Calculated properties

With HSE06, we obtain for rhombohedral NaBiTe2 (R-3m) a calculated bandgap energy of 1.62 eV.
Calculations on monoclinic CaO2 (calcium peroxide) (C2/c) with DD-r²SCANH yield a calculated bandgap energy of 7.16 eV.
With an optimally tuned hybrid with spin-orbit coupling, we obtain for tetragonal bismuth oxybromide a calculated bandgap energy of 3.42 eV. In the lab, it shows a band gap of 2.77 eV.
Calculations on Sr3Lu8O15 (Cm) with HSE06 yield a calculated bandgap energy of 4.62 eV.
With HSE06, we obtain for tetragonal AlPS4 (aluminum thiophosphate) (P-42c) a calculated bandgap energy of 3.97 eV.
Calculations on orthorhombic KBaLaI6 (Fdd2) with r²SCAN yield a calculated bandgap energy of 3.73 eV.
With HSE06, we obtain for Sr4CaO5 (C2/m) a calculated bandgap energy of 4.86 eV.
With r²SCAN+rVV10, we obtain for cubic Rb2AgCoCl6 (Fm-3m) a calculated bandgap energy of 1.17 eV.